Q: What does r2SCAN ΔSCF give for the Be_In–V_P complex in zinc-blende InP [F-43m] (charge 0, atom: In with 3 P at 2.60 to 2.66 Å and 1 In at 3.17 Å, 2.1 Å from the defect) (remark: such values missed their lab check, which had only other elements; one k-point can split like atoms by about 0.3 eV)?
A: The In 3d core-level shift relative to the perfect crystal is -0.07 eV, the In 3d BE shift due to initial-state effects, relative to the perfect lattice is 0.10 eV and the ΔEB(In 3d) due to final-state effects (vs. the pristine host) is -0.17 eV.

Q: What does LAK ΔSCF on r2SCAN geometries give for an In atom (neighbours O at 2.12, 2.14, 2.15, 2.20, 2.21 and 2.22 Å; nearest metal Ga at 3.15 Å; 2.69 Å from the defect) at interstitial H (charge +1; as a hydroxyl; nearest metals In at 2.5 Å, In at 2.7 Å, Ga at 2.7 Å, In at 2.7 Å and In at 2.9 Å) in amorphous In-Ga oxide (In:Ga = 2:1) (remark: not checked against measurements; a learned potential made the glass; without the cell's charged background, about 0.2 eV higher per unit of positive charge)?
A: The In 3d chemical shift in binding energy, referenced to the average of all In sites in the defect-free film is 0.31 eV.

Q: What does LAK ΔSCF on r2SCAN geometries give for an In atom (with a share of the trapped electrons; neighbours O at 2.16, 2.22 and 2.25 Å; H at 2.29 Å; nearest metal Zn at 2.95 Å; 1.82 Å from the defect) at an O vacancy holding one H (charge -1; as H on metal; the missing O was bonded to 3 In and 1 Zn; nearest metals In at 1.8 Å, In at 2.2 Å, Zn at 2.2 Å, In at 2.3 Å and Zn at 3.7 Å) in amorphous In-Ga-Zn oxide (In:Ga:Zn = 2:1:2) (remark: not checked against measurements; a learned potential made the glass; it may ionize in a larger cell; metals trap two of the electrons, and in HSE06 such forms are almost never as stable as charge +1; without the cell's charged background, about 0.2 eV higher per unit of positive charge)?
A: The In 3d chemical shift in binding energy, referenced to the average of all In sites in the defect-free film is -0.59 eV.

Task: estimate the r2SCAN ΔSCF result for a metal with a share of the trapped electrons at an O vacancy holding one H (charge -1; with two electrons trapped on metals) in amorphous In-Ga-Zn oxide (In:Ga:Zn = 4:2:3) (remark: not checked against measurements; a learned potential made the glass; without the cell's charged background, about 0.2 eV higher per unit of positive charge; most sites may ionize in a larger cell; some sites include a lasting rearrangement of the glass; most sites are probably less stable than at charge +1).
Answer: mean In 3d binding energy of the 9 sites bound to 3 O minus that of all In atoms in the defect-free film -0.43 eV, mean In 3d binding energy of the 10 sites bound to 4 O minus that of all In atoms in the defect-free film -0.42 eV and mean In 3d binding energy of the 5 sites bound to 5 O minus that of all In atoms in the defect-free film -0.56 eV

Q: What does HSE06 ΔSCF on r2SCAN geometries give for an In atom (neighbours O at 2.06, 2.07, 2.18 and 2.23 Å; H at 1.83 Å; nearest metal Zn at 3.22 Å; 1.83 Å from the defect) at an O vacancy holding one H (charge -1; as H on metal; the missing O was bonded to 3 In; nearest metals In at 1.8 Å, In at 2.0 Å, In at 3.0 Å, In at 3.5 Å and Zn at 3.5 Å) in amorphous oxide of In and Zn in the atomic ratio 2:1 (remark: not checked against measurements; a learned potential made the glass; it may ionize in a larger cell; metals trap two of the electrons, and in HSE06 such forms are almost never as stable as charge +1; includes a lasting rearrangement of the glass; without the cell's charged background, about 0.2 eV higher per unit of positive charge)?
A: The In 3d chemical shift in binding energy, referenced to the average of all In sites in the defect-free film is -0.15 eV.

Task: estimate the LAK ΔSCF on r2SCAN geometries result for an In atom (neighbours O at 2.04, 2.15, 2.17, 2.21 and 2.27 Å; nearest metal Ga at 2.97 Å; 2.4 Å from the defect) at an O vacancy (charge +2; the missing O was bonded to 2 In and 1 Ga; nearest metals In at 2.3 Å, Ga at 2.3 Å, In at 2.4 Å, Ga at 3.2 Å and In at 3.4 Å) in amorphous oxide of In and Ga in the atomic ratio 3:1 (remark: not checked against measurements; a learned potential made the glass; includes a lasting rearrangement of the glass; without the cell's charged background, about 0.2 eV higher per unit of positive charge).
Answer: In 3d chemical shift in binding energy, referenced to the average of all In sites in the defect-free film 0.66 eV

Task: estimate the LAK ΔSCF on r2SCAN geometries result for an In atom (with a share of the trapped electrons; neighbours O at 2.14, 2.15 and 2.20 Å; nearest metal Zn at 2.58 Å; 1.81 Å from the defect) at an O vacancy (charge 0; the missing O was bonded to 2 In and 2 Zn; nearest metals In at 1.8 Å, Zn at 1.8 Å, Zn at 2.5 Å, In at 2.7 Å and Zn at 3.1 Å) in amorphous oxide of In and Zn in the atomic ratio 1:2 (remark: not checked against measurements; a learned potential made the glass).
Answer: In 3d chemical shift in binding energy, referenced to the average of all In sites in the defect-free film -0.27 eV

Q: What does r2SCAN ΔSCF give for an In atom (neighbours O at 2.08, 2.11, 2.13, 2.31 and 2.41 Å; H at 1.94 Å; nearest metal In at 3.12 Å; 1.94 Å from the defect) at an O vacancy holding two H (charge +2; as one H on metal and a hydroxyl; the missing O was bonded to 3 In and 1 Ga; nearest metals In at 2.1 Å, In at 2.2 Å, Ga at 2.4 Å, In at 2.4 Å and Ga at 3.7 Å) in amorphous In-Ga-Zn-O (In:Ga:Zn = 3:2:1) (remark: not checked against measurements; a learned potential made the glass; without the cell's charged background, about 0.2 eV higher per unit of positive charge)?
A: The In 3d chemical shift in binding energy, referenced to the average of all In sites in the defect-free film is 0.15 eV.

Q: What does HSE06 ΔSCF on r2SCAN geometries give for the Ge_Ga–In_Ga complex in β-Ga2O3 [C2/m] (charge +1, on the Ga site with 4 O at 1.84 to 1.87 Å and the Ga site with 6 O at 1.94 to 2.07 Å, atom: In with 6 O at 2.08 to 2.19 Å, part of the defect) (remark: such values missed their lab check, which had only other elements)?
A: The In 3d BE shift referenced to the indium-on-gallium defect with charge 0 is 0.44 eV.

Q: What does r2SCAN ΔSCF give for an In atom (neighbours O at 2.12, 2.17, 2.18 and 2.29 Å; H at 1.82 Å; nearest metal Zn at 2.99 Å; 1.82 Å from the defect) at an O vacancy holding two H (charge 0; as two H on metals; the missing O was bonded to 3 In and 1 Zn; nearest metals In at 2.0 Å, Zn at 2.3 Å, In at 2.5 Å, In at 2.5 Å and Zn at 2.6 Å) in amorphous In-Ga-Zn oxide (In:Ga:Zn = 2:1:3) (remark: not checked against measurements; a learned potential made the glass)?
A: The In 3d chemical shift in binding energy, referenced to the average of all In sites in the defect-free film is 0.01 eV.

Task: estimate the r2SCAN ΔSCF result for an In atom (with a share of the trapped electrons; neighbours O at 2.06, 2.17, 2.35 and 2.48 Å; nearest metal In at 2.73 Å; 4.89 Å from the defect) at interstitial H (charge -1; as a hydroxyl; nearest metals Zn at 2.6 Å, In at 2.7 Å, Ga at 2.8 Å, Zn at 2.8 Å and In at 2.8 Å) in amorphous In-Ga-Zn-O (In:Ga:Zn = 5:1:6) (remark: not checked against measurements; a learned potential made the glass; it may ionize in a larger cell; metals trap two of the electrons, and in HSE06 such forms are almost never as stable as charge +1; without the cell's charged background, about 0.2 eV higher per unit of positive charge).
Answer: In 3d chemical shift in binding energy, referenced to the average of all In sites in the defect-free film -0.51 eV

Q: What does HSE06 ΔSCF on r2SCAN geometries give for an In atom (with a share of the trapped electrons; neighbours O at 2.14, 2.14, 2.23, 2.56 and 2.62 Å; nearest metal In at 3.05 Å; 1.74 Å from the defect) at an O vacancy with one H 2.0 Å away (charge -1; as H on metal; the missing O was bonded to 3 In; the metals nearest to the vacant site are In at 1.7 Å, In at 1.7 Å, In at 2.2 Å, Ga at 3.6 Å and Ga at 3.6 Å) in amorphous In-Ga-Zn-O (In:Ga:Zn = 3:1:2) (remark: not checked against measurements; a learned potential made the glass; metals trap two of the electrons, and in HSE06 such forms are almost never as stable as charge +1; without the cell's charged background, about 0.2 eV higher per unit of positive charge)?
A: The In 3d chemical shift in binding energy, referenced to the average of all In sites in the defect-free film is -0.53 eV.

Task: estimate the HSE06 ΔSCF on r2SCAN geometries result for an In atom (with a share of the trapped electrons; neighbours O at 2.12, 2.13, 2.23 and 2.34 Å; nearest metal In at 2.90 Å; 1.53 Å from the defect) at an O vacancy (charge 0; the missing O was bonded to 3 In; nearest metals In at 1.5 Å, In at 1.9 Å, In at 2.7 Å, In at 2.8 Å and Zn at 2.9 Å) in amorphous oxide of In and Zn in the atomic ratio 5:1 (remark: not checked against measurements; a learned potential made the glass).
Answer: In 3d chemical shift in binding energy, referenced to the average of all In sites in the defect-free film 0.19 eV

Task: estimate the r2SCAN ΔSCF result for an In atom (with a share of the trapped electrons; neighbours O at 2.14, 2.22 and 2.29 Å; nearest metal In at 2.98 Å; 1.41 Å from the defect) at an O vacancy (charge 0; the missing O was bonded to 2 In and 1 Ga; nearest metals In at 1.4 Å, In at 2.3 Å, Ga at 2.4 Å, In at 3.1 Å and Zn at 3.2 Å) in amorphous InGaZnO4 (cooled at 3 K/ps) (remark: not checked against measurements; a learned potential made the glass).
Answer: In 3d chemical shift in binding energy, referenced to the average of all In sites in the defect-free film -0.28 eV

Q: What does HSE06 ΔSCF on r2SCAN geometries give for a random atom in amorphous In-Ga-Zn-O (In:Ga:Zn = 1:3:2) (defect-free) (remark: not checked against measurements; a learned potential made the glass)?
A: The mean In 3d core-level binding-energy shift over 16 sites (relative to the In mean in the defect-free film) is -0.08 eV, the lowest In 3d core-level shift among 16 sites, relative to the mean In 3d binding energy of the defect-free film is -0.51 eV, the In 3d core-level binding energy shift relative to the In average in the defect-free film (maximum over 16 sites) is 0.52 eV, the 1σ spread of the In 3d core-level binding-energy shift over 16 sites is 0.29 eV, the mean In 3d binding energy of the 9 sites bound to 5 O minus that of all In atoms in the defect-free film is -0.01 eV and the mean In 3d binding energy of the 6 sites bound to 6 O minus that of all In atoms in the defect-free film is -0.21 eV.

Q: What does r2SCAN ΔSCF give for an In atom (with a share of the trapped electrons; neighbours O at 2.15, 2.26, 2.28 and 2.31 Å; nearest metal Zn at 2.63 Å; 3.48 Å from the defect) at interstitial H (charge -1; as a hydroxyl; nearest metals Zn at 2.5 Å, Zn at 2.5 Å, In at 2.6 Å, In at 2.9 Å and In at 3.1 Å) in amorphous In-Zn oxide (In:Zn = 1:1) (remark: not checked against measurements; a learned potential made the glass; it may ionize in a larger cell; metals trap two of the electrons, and in HSE06 such forms are almost never as stable as charge +1; includes a lasting rearrangement of the glass; without the cell's charged background, about 0.2 eV higher per unit of positive charge)?
A: The In 3d chemical shift in binding energy, referenced to the average of all In sites in the defect-free film is -0.26 eV.

Task: estimate the r2SCAN ΔSCF on HSE06 geometries result for an In atom (bonded to 4 O at 2.06 to 2.17 Å; 2.6 Å from the defect's centre; 3.0 Å into the amorphous In2O3 from the interface) at an O vacancy with 2 N in place of 2 O beside it (charge +2; 0.6 Å into the amorphous In2O3 from the interface) in a stack of amorphous HfO2/amorphous In2O3 heterostructure (remark: atoms' shifts narrowly missed their lab check; one small model of the interface; includes a wider rearrangement of the stack).
Answer: In 3d binding energy shift relative to the average inside the defect-free amorphous In2O3 0.62 eV

Task: estimate the r2SCAN ΔSCF result for an In atom (neighbours O at 2.05, 2.06, 2.11, 2.15 and 2.30 Å; nearest metal In at 3.30 Å; 3.4 Å from the defect) at interstitial H (charge +1; as a hydroxyl; nearest metals Ga at 2.4 Å, In at 2.6 Å, In at 2.8 Å, In at 2.9 Å and Zn at 3.2 Å) in amorphous In-Ga-Zn-O (In:Ga:Zn = 10:1:1) (remark: not checked against measurements; a learned potential made the glass; includes a lasting rearrangement of the glass; without the cell's charged background, about 0.2 eV higher per unit of positive charge).
Answer: In 3d chemical shift in binding energy, referenced to the average of all In sites in the defect-free film -0.12 eV

Task: estimate the LAK ΔSCF on r2SCAN geometries result for a metal with a share of the trapped electrons at an O vacancy (charge 0) in amorphous In-Ga-Zn-O (In:Ga:Zn = 2:3:1) (remark: not checked against measurements; a learned potential made the glass; some sites may ionize in a larger cell; some sites include a lasting rearrangement of the glass).
Answer: mean In 3d binding energy of the 5 sites bound to 5 O minus that of all In atoms in the defect-free film -0.40 eV

Task: estimate the r2SCAN ΔSCF on HSE06 geometries result for an In atom (bonded to 3 O at 2.08 to 2.16 Å and 1 N at 2.16 Å; bonded to the added N; 6.0 Å into the amorphous InGa3Zn2O8 from the other interface) at an O vacancy with added N (charge -1; 6.2 Å into the amorphous InGa3Zn2O8 from the interface) in a stack of amorphous HfO2 on amorphous InGa3Zn2O8 (remark: atoms' shifts narrowly missed their lab check; one small model of the interface; includes a wider rearrangement of the stack).
Answer: ΔEB(In 3d) relative to the same atom in the defect-free system -0.28 eV

Q: What does HSE06 ΔSCF on r2SCAN geometries give for an In atom (with a share of the trapped electrons; neighbours O at 2.17, 2.18, 2.50 and 2.53 Å; nearest metal Zn at 2.66 Å; 1.79 Å from the defect) at an O vacancy holding one H (charge -1; as H on metal; the missing O was bonded to 1 In and 3 Zn; nearest metals Zn at 1.7 Å, In at 1.8 Å, Zn at 2.2 Å, Zn at 2.5 Å and Zn at 3.5 Å) in amorphous In-Ga-Zn oxide (In:Ga:Zn = 1:1:2) (remark: not checked against measurements; a learned potential made the glass; it may ionize in a larger cell; metals trap two of the electrons, and in HSE06 such forms are almost never as stable as charge +1; without the cell's charged background, about 0.2 eV higher per unit of positive charge)?
A: The In 3d chemical shift in binding energy, referenced to the average of all In sites in the defect-free film is -0.92 eV.

Task: estimate the PBEsol ΔSCF on r2SCAN geometries result for the F_N–In_Ga complex in wurtzite GaN [P63mc] (charge +2, atom: In with 3 N at 2.06 to 2.07 Å and 1 F at 2.27 Å, part of the defect) (remark: such values missed their lab check, which had only other elements).
Answer: In 3d BE shift referenced to the indium-on-gallium defect with charge 0 1.46 eV

Q: What does HSE06 ΔSCF on r2SCAN geometries give for an In atom (neighbours O at 2.07, 2.08 and 2.09 Å; H at 1.71 Å; nearest metal Zn at 3.05 Å; 1.71 Å from the defect) at an O vacancy holding one H (charge -1; as H on metal; the missing O was bonded to 3 In and 1 Ga; nearest metals Ga at 1.6 Å, In at 1.8 Å, In at 2.3 Å, In at 2.7 Å and In at 3.4 Å) in amorphous In-Ga-Zn-O (In:Ga:Zn = 3:1:1) (remark: not checked against measurements; a learned potential made the glass; metals trap two of the electrons, and in HSE06 such forms are almost never as stable as charge +1; without the cell's charged background, about 0.2 eV higher per unit of positive charge)?
A: The In 3d chemical shift in binding energy, referenced to the average of all In sites in the defect-free film is -0.10 eV.

Task: estimate the LAK ΔSCF on r2SCAN geometries result for an In atom (with a share of the trapped electrons; neighbours O at 2.03, 2.18 and 2.26 Å; nearest metal In at 2.77 Å; 2.91 Å from the defect) at interstitial H (charge -1; as a hydroxyl; nearest metals In at 2.7 Å, In at 2.8 Å, In at 2.9 Å, In at 3.2 Å and In at 3.7 Å) in In2O3 in the amorphous state (remark: not checked against measurements; a learned potential made the glass; metals trap two of the electrons, and in HSE06 such forms are almost never as stable as charge +1; without the cell's charged background, about 0.2 eV higher per unit of positive charge).
Answer: In 3d chemical shift in binding energy, referenced to the average of all In sites in the defect-free film 0.16 eV

Q: What does HSE06 ΔSCF on r2SCAN geometries give for an In atom (with a share of the trapped electrons; neighbours O at 2.13, 2.19 and 2.21 Å; nearest metal Ga at 2.80 Å; 4.32 Å from the defect) at interstitial H (charge -1; as a hydroxyl; nearest metals Ga at 2.3 Å, Zn at 2.6 Å, Ga at 2.6 Å, In at 2.8 Å and Zn at 2.9 Å) in amorphous In-Ga-Zn-O (In:Ga:Zn = 1:4:1) (remark: not checked against measurements; a learned potential made the glass; metals trap two of the electrons, and in HSE06 such forms are almost never as stable as charge +1; includes a lasting rearrangement of the glass; without the cell's charged background, about 0.2 eV higher per unit of positive charge)?
A: The In 3d chemical shift in binding energy, referenced to the average of all In sites in the defect-free film is -0.65 eV.

Task: estimate the HSE06 ΔSCF on r2SCAN geometries result for an In atom (with a share of the trapped electrons; neighbours O at 2.11, 2.32, 2.35, 2.39 and 2.44 Å; nearest metal In at 2.86 Å; 2.84 Å from the defect) at interstitial H (charge -1; as a hydroxyl; nearest metals Ga at 2.5 Å, Ga at 2.5 Å, Ga at 2.5 Å, Ga at 2.6 Å and In at 2.8 Å) in amorphous oxide of In and Ga in the atomic ratio 1:2 (remark: not checked against measurements; a learned potential made the glass; metals trap two of the electrons, and in HSE06 such forms are almost never as stable as charge +1; includes a lasting rearrangement of the glass; without the cell's charged background, about 0.2 eV higher per unit of positive charge).
Answer: In 3d chemical shift in binding energy, referenced to the average of all In sites in the defect-free film -0.26 eV

Q: What does r2SCAN ΔSCF on HSE06 geometries give for an In atom (bonded to 4 O at 2.02 to 2.14 Å and 1 F at 2.10 Å; bonded to the added F; 2.7 Å into the amorphous InGaZn4O7 from the interface) at an O vacancy with added F (charge +1; 1.0 Å into the amorphous InGaZn4O7 from the interface) in a stack of amorphous Al2O3/amorphous InGaZn4O7 heterostructure (remark: atoms' shifts narrowly missed their lab check; one small model of the interface; includes a wider rearrangement of the stack)?
A: The In 3d binding energy shift relative to the average inside the defect-free amorphous InGaZn4O7 is 0.54 eV.

Task: estimate the LAK ΔSCF on r2SCAN geometries result for an In atom (with a share of the trapped electrons; neighbours O at 2.09, 2.15, 2.22 and 2.27 Å; nearest metal Zn at 2.61 Å; 2.78 Å from the defect) at interstitial H (charge -1; as a hydroxyl; nearest metals Zn at 2.3 Å, Zn at 2.5 Å, Zn at 2.5 Å, Zn at 2.5 Å and In at 2.8 Å) in amorphous oxide of In and Zn in the atomic ratio 1:5 (remark: not checked against measurements; a learned potential made the glass; it may ionize in a larger cell; metals trap two of the electrons, and in HSE06 such forms are almost never as stable as charge +1; includes a lasting rearrangement of the glass; without the cell's charged background, about 0.2 eV higher per unit of positive charge).
Answer: In 3d chemical shift in binding energy, referenced to the average of all In sites in the defect-free film -0.81 eV

Q: What does HSE06 ΔSCF give for an In atom (bonded to 3 O at 2.30 to 2.34 Å; 2.8 Å from the defect's centre; 0.1 Å into the amorphous InGaZnO4 from the interface) at an O vacancy (charge 0; 1.9 Å into the amorphous HfO2 from the interface) in a stack of amorphous HfO2 on amorphous InGaZnO4 (remark: atoms' shifts narrowly missed their lab check; one small model of the interface; includes a wider rearrangement of the stack; atoms move off their sites; the carrier is trapped on other atoms nearby)?
A: The In 3d binding energy shift relative to the average inside the defect-free amorphous InGaZnO4 is -0.97 eV.

Q: What does HSE06 ΔSCF give for an In atom (bonded to 4 O at 2.01 to 2.18 Å; 2.3 Å from the defect's centre; 1.1 Å into the amorphous In3GaZn2O8 from the interface) at an O vacancy (charge +2; 0.6 Å into the amorphous In3GaZn2O8 from the interface) in a stack of amorphous Al2O3/amorphous In3GaZn2O8 heterostructure (remark: atoms' shifts narrowly missed their lab check; one small model of the interface; includes a wider rearrangement of the stack; atoms move off their sites)?
A: The In 3d binding energy shift relative to the average inside the defect-free amorphous In3GaZn2O8 is 1.08 eV.

Task: estimate the r2SCAN ΔSCF result for an In atom (neighbours O at 2.15, 2.18, 2.18 and 2.25 Å; H at 1.68 Å; nearest metal Ga at 2.84 Å; 1.68 Å from the defect) at an O vacancy holding one H (charge -1; as H on metal; the missing O was bonded to 1 In and 2 Ga; nearest metals Ga at 1.4 Å, Ga at 1.6 Å, In at 2.4 Å, Ga at 2.8 Å and Ga at 3.4 Å) in amorphous oxide of In and Ga in the atomic ratio 1:5 (remark: not checked against measurements; a learned potential made the glass; metals trap two of the electrons, and in HSE06 such forms are almost never as stable as charge +1; without the cell's charged background, about 0.2 eV higher per unit of positive charge).
Answer: In 3d chemical shift in binding energy, referenced to the average of all In sites in the defect-free film -0.26 eV

Q: What does PBEsol ΔSCF on r2SCAN geometries give for the In_Cd–V_Te complex in sphalerite-type CdTe (charge +1, atom: In with 3 Te at 3.11 Å, part of the defect) (remark: such values missed their lab check, which had only other elements)?
A: The In 3d BE shift referenced to the indium-on-cadmium defect with charge +1 is -0.65 eV.